[r²SCAN+U and HSE06] Na2NiFeF7 (space group Imma) (remark: has imaginary modes): electronic permittivity = 2.18, refractive index = 1.48, birefringence = 0.028, reflectance below the gap = 0.037, electronic polarisability = 9.27 Å³ per formula unit, highest polar longitudinal frequency = 611 cm-1
[HSE06 with spin–orbit coupling] cubic perovskite lead zirconium oxide, holes: highest power factor over relaxation time (300 K) = 32 ×10¹⁰ W/(m K² s), highest power factor over relaxation time (600 K) = 79 ×10¹⁰ W/(m K² s), highest power factor over relaxation time (900 K) = 120 ×10¹⁰ W/(m K² s)
[r²SCAN with spin–orbit coupling] rock-salt tin monotelluride (remark: The undoped crystal's own electrons and holes change the coefficient by 10 μV/K or more up to 10¹⁸ per cm³ at 300 K, up to 10¹⁹ at 600 K and up to 10²⁰ at 900 K, and the second set's often at heavier doping and lower temperature too. Those values hang on the gap, and on giving electrons and holes the same relaxation time. r2SCAN usually makes a gap too narrow. HSE06 gives these bands a gap of 0.06 eV): undoped carriers of each sign (300 K) = 4.5e+17 per cm³, undoped carriers of each sign (600 K) = 6e+18 per cm³, undoped carriers of each sign (900 K) = 2.4e+19 per cm³
[HSE06 with spin–orbit coupling] Zn₂Cu₂Ca₃As₄ (space group P3̄m1, No. 164): undoped Seebeck coefficient with scattering by density of states (300 K) = 804 μV/K, undoped Seebeck coefficient with scattering by density of states (600 K) = 462 μV/K, undoped Seebeck coefficient with scattering by density of states (900 K) = 337 μV/K